formula & space group & case & functional & remark & result \\
\hline
Fe & Im-3m & cleavage through a sheet of Sb on Fe sites in the (100) plane, 3.22 Sb per nm² or 1 per 4 primitive cells of the plane, neutral cell, cut between atomic planes 1.39 Å apart & RPBE on rescaled PBEsol geometries & not checked against measurements & relaxed work of separation W_sep (both surfaces combined) 3.24 J/m² \\
MoSi₂(110) surface step MoF₂(a) → MoF(a) + F(a) (tetragonal phase, Mo/Si-terminated) & - & - & harmonic transition-state theory on optB88-vdW//rev-vdW-DF2 & the same calculation in rev-vdW-DF2 missed its lab check on barriers & log10 of the forward rate coefficient in s⁻¹ at 200 °C 5.1; log10 of the forward rate coefficient in s⁻¹ at 300 °C 6.5; log10 of the forward rate coefficient in s⁻¹ at 400 °C 7.5; common logarithm of the rate constant of the back reaction in s⁻¹ per site, at 300 °C and unit coverages 8.6 \\
amorphous In-Ga-Zn oxide (In:Ga:Zn = 5:1:6) & - & In atom (bonded to 5 O; 2.85 Å from the defect) at an O vacancy holding one H (charge -1; as H on metal; the missing O was bonded to 3 In and 1 Ga; nearest metals In at 2.2 Å, In at 2.6 Å, Ga at 2.7 Å, In at 2.8 Å and In at 3.3 Å) & r2SCAN & such values missed their lab check, which had only other elements; a learned potential made the glass; it may ionize in a larger cell; metals trap two of the electrons, and in HSE06 such forms are almost never as stable as charge +1 & ¹¹⁵In NQCC (C_Q) 149 MHz; η_Q 0.12 \\
amorphous multicomponent oxide with In, Ga and Zn cations in a mole ratio of 3:1:1 & - & O atom (bonded to 3 In and 1 Ga; to 3 In, 1 Ga and 1 Zn without the defect; 4.00 Å from the defect) at an O vacancy (charge 0; the missing O was bonded to 4 In; nearest metals In at 1.9 Å, In at 2.3 Å, In at 2.6 Å, In at 2.6 Å and In at 2.8 Å) & r2SCAN & such values missed their lab check; a learned potential made the glass; it may ionize in a larger cell & ¹⁷O quadrupolar coupling constant C_Q 1.99 MHz; η_Q 0.38 \\
the reaction Ru(hfac)2(CO)2* → Ru(hfac)(CO)2* + hfac* on Ru(0001) precovered with 3.8 NH per nm² & - & 1.59 nm² cell, hfac: hexafluoroacetylacetonate & r2SCAN+rVV10//rev-vdW-DF2 & the same calculation in rev-vdW-DF2 missed its lab check on clean surfaces' barriers; the clean surface was searched harder than the layer; DFT didn't follow the whole path; the clean surface's value is doubtful; it binds differently on the clean surface & change in transition-state energy from the clean surface, with both energies relative to the gas 0.21 eV \\
surface dissociation step CH₃CC* + * → CH₂CC* + H* on Hf/N-terminated HfN(100) & - & - & rev-vdW-DF2 & this method missed its lab check & reaction barrier measured from the adsorbed reactant 1.06 eV \\
a-Y₂O₃ & - & reaction Y-O + HBr → Y-Br + H-O of one molecule with one Y-O bond, at one 2.2 Å bond picked as typical, with the attacked Y bonded to 6 O, and the leaving O to 4 Y at angles of 104°, 106° and 134° to the bond & PBE0-D3(BJ) on r2SCAN+rVV10 geometries & the same calculation in r2SCAN+rVV10 missed its lab check on reaction energies; a learned potential made the glass; other bonds change too; the search is unsure in glasses with a metal; the molecule falls apart with no barrier; the attacked bond doesn't fully break & energy change on reaction, starting from the free gas and the gas-free glass (negative when favoured) -0.24 eV \\
Br diffusion along the coincidence interface of Rh(111) with Al-terminated α-Al2O3(0001) & - & matched at 3:1 surface cells, rotated by 30°, Al2O3 strained by -2.2% and -2.2% & r2SCAN & this method missed its lab check; an idealized interface; the cell's two interfaces act on each other across the thin layer & E_seg relative to the most stable bulk Rh site (negative = bound) -1.66 eV \\
amorphous InGaZnO₄ generated with a cooling rate of 3 K/ps & - & Ga atom (bonded to 4 O; 2.70 Å from the defect) at an O vacancy (charge +2; the missing O was bonded to 2 In and 2 Zn; nearest metals Zn at 2.1 Å, In at 2.2 Å, In at 2.3 Å, Zn at 2.5 Å and Ga at 2.7 Å) & r2SCAN & not checked against measurements; a learned potential made the glass; includes a lasting rearrangement of the glass; without the cell's charged background, about 0.2 eV higher per unit of positive charge; with the core hole its sign may differ & initial-state Ga 1s core-level shift (CLS) from the mean Ga binding energy in the defect-free film 0.27 eV; initial-state ΔBE(Ga 1s) vs. the same atom without the defect 0.27 eV \\
Ru1 Si1 & Pm-3m & solute Be atoms, rich limits set by the pure elements or spontaneous vacancies, ignoring other compounds & r2SCAN & this method missed its lab check; may not be converged with the cell's size; this route is in doubt & Ru-rich equilibrium activation enthalpy of diffusion via V_Si, with its most stable site as the zero of energy 2.40 eV; equilibrium activation energy Q for diffusion via Si vacancies in the Si-rich limit, measured from its lowest-energy site 2.67 eV \\
amorphous multicomponent oxide with In, Ga and Zn cations in a mole ratio of 1:4:1 & - & O atom (bonded to 3 Ga; 2.93 Å from the defect) at an O vacancy (charge +2; the missing O was bonded to 3 Ga; nearest metals Ga at 2.4 Å, Ga at 2.8 Å, Ga at 2.9 Å, Ga at 3.2 Å and Ga at 3.3 Å) & LAK on r2SCAN geometries & such values missed their lab check; a learned potential made the glass; includes a lasting rearrangement of the glass & ¹⁷O quadrupolar coupling constant C_Q 4.52 MHz \\
regular Si-O bond near the interface of nitrided SiO2 on Si0.75Ge0.25(110) strained to Si & - & 0.0 Å into the amorphous SiO2 from interface 1, total charge 0, reaction: among the atoms of Si-O + H2, a step that breaks H-H and forms Si-H and O-H & RPBE & one path at one site in one model; not checked against measurements & reaction energy 1.23 eV \\
hydroxylated anatase TiO2(001), with 4.7 terminal OH per nm² & - & Zr atom (in Cl3Zr; bonded to 3 Cl, and to 2 O of the surface) of the adsorbed product of the step O-H* + ZrCl4 → O-ZrCl3* + HCl, coverage 0.78 per nm² & HSE06 ΔSCF on r2SCAN+rVV10 geometries & not checked against measurements; the real surface's full reconstruction is left out; the product may have lower forms; less sure for a transition metal in a compound & Zr 3d5/2 binding energy shift relative to Zr bonded to 4 Cl in gas-phase ZrCl₄ -1.64 eV \\
Mo(CH₃NCH₂)* → Mo* + CH₃NCH₂* step on a Mo₃Si(110) surface terminated by Si and precovered with 17.7 Si atoms per nm² & - & 1.35 nm² cell & r2SCAN+rVV10//rev-vdW-DF2 & the same calculation in rev-vdW-DF2 missed its lab check on clean surfaces' barriers; the surface itself rearranges; the barrier may be too high, as the path starts above the reactants' lowest state; the search may have missed a lower arrangement of the layer; only an estimate, as no saddle converged & reaction barrier measured from the adsorbed reactant 1.63 eV \\
monoclinic ZrO₂ & P2₁/c & defect pair of substitutional N on the O site and substitutional Ta on the Zr site (N_{O}–Ta_{Zr}), charge +1, spin 1/2, on the O site with 3 Zr at a mean 2.09 Å, about C1 symmetry, nucleus: N with 1 Ta at 2.03 Å and 2 Zr at 2.18 to 2.25 Å, part of the defect and with the most spin & HSE06 & this charge is never the stable one & principal component of A(¹⁴N) with the smallest absolute value -17.1 MHz; ¹⁴N principal hyperfine coupling constant (middle by magnitude) -18.0 MHz; A(¹⁴N) principal value (largest in magnitude) 91.3 MHz; core contribution to A_iso(¹⁴N) -37.1 MHz \\
amorphous silicon oxycarbide with 9% C and no H (modelled as Si42C10O64) & - & reaction Si-C + HBr → Si-Br + H-C of one molecule with one Si-C bond, at one 1.88 Å bond picked for a low transition state, with the attacked Si bonded to 2 O and 2 C, and the leaving C to 4 Si at angles of 87°, 109° and 139° to the bond & r2SCAN+rVV10 & this method missed its lab check on reaction energies; the glass is a bond-switching model & Gibbs energy of reaction Δ_rG (25 °C, all partial pressures 1 bar) 1.62 eV; Gibbs energy of reaction Δ_rG (400 °C, all partial pressures 1 bar) 2.23 eV; Gibbs energy of reaction Δ_rG (900 °C, all partial pressures 1 bar) 3.02 eV \\